Σ3 (110) twist grain boundary in bcc Mo, normal tension at 0 K, lateral dimensions held fixed, 39-site periodic bicrystal, 2.7 Å narrowest, boundaries 15 Å apart, 450 eV basis cutoff, strain taken against the clean bicrystal's length by r²SCAN → most-stretched Mo–Mo bond length at peak stress 3.21 Å, maximum cavity radius at peak stress, measured to the closest nucleus 2.1 Å, maximum interatomic lateral slip at the point of maximum stress 0.1 Å
trimolybdenum silicide [Pm-3n], Cr3Si-type phase, stretched in the [100] direction under uniaxial stress conditions by r²SCAN → separation of the neighboring molybdenum atoms pulled apart most under tensile loading to 0% strain 2.442 Å, separation of the neighboring molybdenum atoms pulled apart most under tensile loading to 1% strain 2.467 Å, separation of the neighboring molybdenum atoms pulled apart most under tensile loading to 2.5% strain 2.503 Å, separation of the neighboring molybdenum atoms pulled apart most under tensile loading to 5% strain 2.565 Å, separation of the neighboring molybdenum atoms pulled apart most under tensile loading to 7.5% strain 2.626 Å, separation of the neighboring molybdenum atoms pulled apart most under tensile loading to 10% strain 2.687 Å
pentamolybdenum trisilicide [I4/mcm], W5Si3-type phase, stretched in the [001] direction under uniaxial stress conditions by r²SCAN → separation of the neighboring molybdenum atoms pulled apart most under tensile loading to 0% strain 2.447 Å, separation of the neighboring molybdenum atoms pulled apart most under tensile loading to 1% strain 2.472 Å, separation of the neighboring molybdenum atoms pulled apart most under tensile loading to 2.5% strain 2.508 Å, separation of the neighboring molybdenum atoms pulled apart most under tensile loading to 5% strain 2.569 Å, separation of the neighboring molybdenum atoms pulled apart most under tensile loading to 7.5% strain 2.631 Å